Simulation summary

B2NP (space group P-6m2, no. 187), pressure: 3 GPa / LDA / theoretical E_gap: 0.3 eV